Simulation summary

At the PET-MAD-S 1.6 (machine-learned potential) level, Rb₂Mg₂H₄ClF in I4/mmm (remark: doubtful: the cell and its end members may not have kept one structure) shows an energy of mixing ΔE_mix (reference states: RbMgH₂F and RbMgH₂Cl, both in space group P4/mmm) of 23.09 meV atom⁻¹.